| compound | space group | system | method | remark | result |
|---|---|---|---|---|---|
| K–Ni pair (neutral atoms, isolated) | - | lowest state found, classical two-body scattering using the repulsive portion of V(R), COM collision energy | scalar-relativistic ωB97M-V | not checked against measurements | momentum-transfer cross section (at 100 eV) 3.04 Å²; momentum-transfer cross section (at 300 eV) 1.83 Å²; momentum-transfer cross section (at 1000 eV) 0.987 Å²; momentum-transfer cross section (at 3000 eV) 0.480 Å² |
| monolayer H-terminated Si(110) (one H per top Si atom) after uptake of a further 9.6 H atoms per nm² | - | cell area 1.25 nm² | HSE06//r2SCAN+rVV10 | a rebuilt layer, which a real surface needn't reach; r2SCAN+rVV10 missed its lab check on level shifts | highest occupied level of the slab's upper half (relative to vacuum) -5.18 eV; lowest unoccupied level of the slab's upper half (relative to vacuum) -3.41 eV |
| non-polar orthorhombic (Pbcn) HfO2 with Al on 6.25% of the cation sites and compensating vacancies on 1.56% of the O sites, with the dopants filling adjacent cation planes in turn, normal to the polar phase's b axis | - | σ = 0, Hf30Al2O63 supercell | HSE06 on r2SCAN+rVV10 geometries | not checked against measurements | energy relative to the polar Pca21 phase -9.4 meV per formula unit |
| CH* dissociation to C* and H* on Mo5Si3(110) terminated by Si | - | - | RPBE//rev-vdW-DF2 | - | activation barrier from the adsorbed reactant 1.59 eV |
| MoOCl4 on an a-SiO2 slab with a surface density of 4.1 F per nm² | - | molecular adsorption, coverage 0.69 nm⁻² | r2SCAN+rVV10 | one small patch, and a learned potential made the glass; the surface is metastable, as it has a lower form; at best metastable, as a reacted form is lower in r2SCAN+rVV10 | deformation energy of the surface 0.03 eV; deformation energy of the adsorbate 0.00 eV; interaction energy of the deformed adsorbate and surface -0.73 eV; nonlocal dispersion term of the adsorption energy -0.53 eV; zero-point energy change on adsorption 0.02 eV; highest harmonic wavenumber of the adsorbate 1057 cm-1 |
| hcp Ru(0001) / 7 atomic planes of bcc Ta(110) / hcp Ru(0001) junction | - | layers given from bottom to top, coincidence supercell of 11:9:11 surface cells, strain ≤ 0.1%, close-packed directions rotated by 5° then 5° from one crystal to the next | r2SCAN + Landauer transport | this method missed its lab check on sharp joins of pure metals; an idealized interface | specific resistance 1.28 fΩ m²; mean electron reflection probability 68.5 %; Landauer conductance per area 0.5328 ×10¹⁵ S/m² |
| gaseous W(C5Me5)(CH2SiMe3)O2 (CH2SiMe3 has SMILES C[Si](C)(C)[CH2-]) | - | from the crystal with space group Pnma, 4 formula units per primitive cell | rev-vdW-DF2 | - | dipole moment 5.37 D; mean W-O bond length 1.748 Å; mean W-C bond length 2.399 Å |
| the reaction RhCp(CO)2* + O* → Rh(cyclo[CCHCHCHCH])(CO)2* + OH* on Rh(211) | - | - | RPBE//rev-vdW-DF2 | this method puts whole depositions too far uphill; a bond is so stretched that an adsorbate may be little more than its pieces | reaction energy (each species adsorbed separately) 0.17 eV |
| HfO2 (Pbcn, SG 60) with cerium at 12.5% of cation sites | - | fully relaxed, single Hf28Ce4O64 SQS | r2SCAN+rVV10 | - | volume per cation site 36.86 Å³ |
| amorphous InGaZnO4 | - | O vacancy (charge +1; the missing O was bonded to 1 In and 2 Ga; nearest metals Ga at 2.2 Å, In at 2.3 Å, Ga at 2.9 Å, In at 2.9 Å and Zn at 3.6 Å) | HSE06 on r2SCAN geometries | not checked against measurements; a learned potential made the glass; this form is never the stable one in HSE06 | standard deviation of the whole ESR pattern from In, Ga and H hyperfine splittings 199.6 mT; standard deviation of the whole ESR pattern from In, Ga and H hyperfine splittings (without the nucleus that adds most) 51.2 mT; participation ratio of the spin (as a share of a cell of about 170 atoms) 0.047 |
| In-Ga-Zn oxide (amorphous, 1:3:2 metal atomic ratio) | - | O atom (bonded to 2 Ga at 1.81 to 1.82 Å), sample 5, generated by quenching, no defect introduced | r²SCAN | such values missed their lab check; a learned potential made the glass; the sign means little, as η is near 1 | quadrupole coupling C_Q of ¹⁷O -5.16 MHz; field-gradient asymmetry η 0.99 |
| otherwise clean Si0.25Ge0.75(001)-2×1 | - | reaction Cl* + H* → HCl(g) (recombinative desorption) at neighbouring atoms of two dimers in one row (Si-Cl and Si-H), surface supercell of 2.51 nm² | HSE06-D3(BJ)//r2SCAN+rVV10 | not checked against measurements; one random arrangement of the alloy | reaction energy (to the separated products) 2.59 eV; reaction energy (to the adsorbed products, before desorption) 2.23 eV; desorption energy of the gaseous product 0.36 eV |
| decomposition of surface-bound CH2CHCHC to surface-bound CHCHCHC and hydrogen adatom on Ir(111) | - | - | rev-vdW-DF2 | this method missed its lab check | activation barrier from the adsorbed reactant 0.49 eV |
| single Cu adatom on the Cu_0.75Mg_0.25 surface alloy on Cu(100) (alloyed in the top layer only) | - | - | GGA-PBEsol | the same calculation in r2SCAN+rVV10 missed its lab check on metal adatoms; the adatom is metastable, as it's lower once it enters or rearranges the surface; the added element's arrangement is assumed | adsorption energy from the free atom (negative if bound) -3.300 eV |
| Ar–W pair (neutral atoms, isolated) | - | lowest electronic state found, head-on collision, vs. center-of-mass energy | scalar-relativistic ωB97M-V | not checked against measurements | distance of closest approach (at 300 eV) 0.837 Å; distance of closest approach (at 1000 eV) 0.598 Å; distance of closest approach (at 3000 eV) 0.424 Å |
| amorphous Al2O3 with 7.2×10¹⁴ OH/cm² | - | reaction [C5H7O2]* + MoO2Cl2 → Cl* + [C5H7O2]MoO2Cl* at a full inhibitor layer of acetylacetone (enol) (bound by Hacac + OH* → C5H7O2* + H2O; 3.6 per nm²), less one molecule per cell,, supercell area of 1.11 nm² | HSE06-D3(BJ)//r2SCAN+rVV10 | not checked against measurements; a surface atom is drawn up, over an unknown barrier; from a constrained structure, not a true saddle; one patch of a glass that a learned potential made; the slab has a lower form; the top may be a constrained point on the way into the layer | transition-state energy (relative to the separated reactants) 0.10 eV; activation barrier (from the adsorbed state) 0.56 eV |
| Ru | P63/mmc | Pd on Ru's site at the coherent twin boundary on (10-12) | PBEsol on r2SCAN geometries | not checked against measurements | segregation energy (on the tighter site in the fault plane, negative if bound) 0.062 eV; segregation energy (on the lowest site near the fault, negative if bound) -0.258 eV |
| single Cu adatom on one layer of pseudomorphic Pd on W(110) | - | - | transition-state theory on r2SCAN+rVV10 | not checked against measurements; the added element's arrangement is assumed | rate per path of hopping in the easiest direction (25 °C) 2.6e+07 s⁻¹; rate per path of hopping in the easiest direction (100 °C) 2.4e+08 s⁻¹; rate per path of hopping in the easiest direction (250 °C) 3.1e+09 s⁻¹; rate per path of hopping in the easiest direction (400 °C) 1.3e+10 s⁻¹ |
| O vacancy near the interface in HfO2/SiO2/Si(110) | - | 0.3 Å into the amorphous SiO2 from interface 1, the upper (110) face of Si against SiO2, total charge 0, reaction: Si-Si + H2 → Si-H + H-Si | r2SCAN+rVV10 | one path at one site in one model; not checked against measurements | forward barrier 1.19 eV; reverse barrier 2.31 eV; reaction energy (final less initial state) -1.12 eV |
| amorphous Ga-Zn mixed oxide with a molar Ga-to-Zn ratio of 1:2 | - | Zn atom (neighbours O at 1.91, 1.91 and 2.03 Å; H at 1.71 Å; nearest metal Zn at 2.61 Å; 1.71 Å from the defect) at an O vacancy holding two H (charge 0; as two H on metals; the missing O was bonded to 1 Ga and 3 Zn; nearest metals Zn at 1.6 Å, Ga at 1.9 Å, Zn at 1.9 Å, Zn at 3.0 Å and Zn at 3.2 Å) | r²SCAN | not checked against measurements; a learned potential made the glass; with the core hole its sign may differ | initial-state Zn 1s binding-energy shift (relative to its element's mean in the defect-free film) 0.09 eV; initial-state Zn 1s binding-energy shift (relative to the same atom without the defect) 0.13 eV |
| Ag–Pb pair (neutral atoms, isolated) | - | lowest electronic state found, head-on collision, vs. center-of-mass energy | scalar-relativistic PBE0 | not checked against measurements | distance of closest approach (at 300 eV) 1.020 Å; distance of closest approach (at 1000 eV) 0.764 Å; distance of closest approach (at 3000 eV) 0.561 Å |
| Au–Bi pair (neutral atoms, isolated) | - | lowest state found, referenced to the free atoms | scalar-relativistic r2SCAN | not checked against measurements | interaction energy (1 Å apart) 411.0 eV; interaction energy (1.1 Å apart) 264.1 eV |
| Ca–Ag pair (neutral atoms, isolated) | - | lowest electronic state found, head-on collision, vs. center-of-mass energy | scalar-relativistic LDA | not checked against measurements | distance of closest approach (at 1000 eV) 0.590 Å; distance of closest approach (at 3000 eV) 0.4025 Å |
| clean Mo(110) surface after uptake of 7.2 F atoms/nm² | - | cell area 0.84 nm² | r2SCAN+rVV10 | - | number of broken back bonds in the cell 0.0 |
| amorphous Si3N4 surface bearing 4.3 fluorine atoms and 4.3 NH groups per square nanometer | - | etch step (*N)SiF3 + H(g) → *NH + SiF3(g) (H• breaking the last Si-N back bond, from the N side; once the site has reacted with 2 HF), at a site with one Si that starts bonded to F at 1.57, F at 1.58, F at 1.58 and N at 1.67 Å, whose 1.67 Å bond breaks, 1.16 nm² cell | r2SCAN+rVV10 | one patch of a glass that a learned potential made; one site of one small amorphous model; the surface is metastable, as it has a lower form | highest occupied level of the slab (before the step, relative to vacuum) -6.19 eV; lowest unoccupied level of the slab (before the step, relative to vacuum) -1.97 eV; change in the cell's outward dipole (at the transition state, from the surface before the step) -0.24 e Å; Hirshfeld charge of the reacting N atom (at the transition state) -0.27 e |
| Si4O5N2 with an amorphous structure | - | one Ne atom, at one cell's bottleneck, in a ring of 7 Si, 2 N and 5 O atoms, centred 2.11 Å from the nearest atom of the undisturbed glass, closest contact Ne to N 2.31 Å, at the transition state | r2SCAN+rVV10 | a learned potential made the glass; the barrier is only a lower bound for its path; the top is approximate, as no saddle converged | harmonic wavenumber of the guest with the glass held still (highest mode) 370 cm-1; harmonic wavenumber of the guest with the glass held still (2nd highest mode) 170 cm-1 |
| In-Ga-Zn oxide (amorphous, 4:2:3 metal atomic ratio) | - | Ga atom (neighbours O at 1.86, 1.87 and 1.88 Å; H at 1.56 Å; nearest metal In at 3.07 Å; 1.56 Å from the defect) at an O vacancy holding two H (charge 0; as two H on metals; the missing O was bonded to 2 In and 2 Ga; nearest metals Ga at 1.7 Å, Ga at 2.2 Å, In at 2.4 Å, In at 2.4 Å and Zn at 3.6 Å) | HSE06 on r2SCAN geometries | such values missed their lab check; a learned potential made the glass; the sign means little, as η is near 1 | quadrupole coupling C_Q of ⁷¹Ga -19.5 MHz; field-gradient asymmetry η 0.97 |
| monoclinic zirconium oxide | - | Cl_O defect, charge +2, spin 1/2, on the O site with 3 Zr at a mean 2.09 Å, about C1 symmetry, nucleus: O with 3 Zr at 2.06 to 2.15 Å, 2.66 Å from the atom with the most spin | HSE06 | this charge is never the stable one | principal ¹⁷O hyperfine value (smallest in size) 0.89 MHz; principal ¹⁷O hyperfine value (middle in size) 1.07 MHz; principal ¹⁷O hyperfine value (largest in size) -15.3 MHz; core-polarization part of the isotropic ¹⁷O hyperfine coupling 4.42 MHz |
| bixbyite yttrium(III) oxide | - | Ta_Y defect, substitutional on Wyckoff letter d (multiplicity 24), surrounded by 6 oxygen atoms averaging 2.28 Å away | r²SCAN | the spin is unsure | unpaired electrons (charge +2) 0.0; unpaired electrons (charge 0) 0.0; unpaired electrons (charge -1) 1; local moment on the Ta atom (charge -1, in its PAW sphere) 0.50 μB |
| aluminium nitride | - | H_i–H_i, charge -1, spin 1/2, about C3v symmetry, nucleus: N with 4 Al at 1.84 to 1.92 Å, 2.14 Å from the atom with the most spin, mean of 3 alike | HSE06 | this charge is never the stable one | principal ¹⁴N hyperfine value (smallest in size) 14.7 MHz; principal ¹⁴N hyperfine value (middle in size) 14.7 MHz; principal ¹⁴N hyperfine value (largest in size) 28.7 MHz; core-polarization part of the isotropic ¹⁴N hyperfine coupling -4.30 MHz |
| rhombohedral Na2Li5Sn4 | R-3m, No. 166 | relaxed using the r2SCAN functional | PBEsol + Boltzmann transport with a constant mean free path | the same calculation in r2SCAN missed its lab check; so anisotropic that a polycrystal's value can lie far from the mean | ordinary weak-field Hall coefficient at 295 K (negative if electron-like) (field along a) 3.54 ×10⁻¹⁰ m³/C; ordinary weak-field Hall coefficient at 295 K (negative if electron-like) (field along c) -4.65 ×10⁻¹⁰ m³/C; ordinary weak-field Hall coefficient at 295 K (negative if electron-like) (averaged over directions) 0.812 ×10⁻¹⁰ m³/C |
| amorphous Ga-Zn mixed oxide with a molar Ga-to-Zn ratio of 1:5 | - | O atom (bonded to 1 Ga and 2 Zn; 2.70 Å from the defect) at interstitial H (charge +1; as a hydroxyl; nearest metals Ga at 2.3 Å, Zn at 2.6 Å, Ga at 2.7 Å, Zn at 2.9 Å and Zn at 3.1 Å) | r²SCAN | not checked against measurements; a learned potential made the glass; without the cell's charged background, about 0.2 eV higher per unit of positive charge; with the core hole its sign may differ | initial-state O 1s binding-energy shift (relative to its element's mean in the defect-free film) -0.55 eV; initial-state O 1s binding-energy shift (relative to the same atom without the defect) -0.03 eV |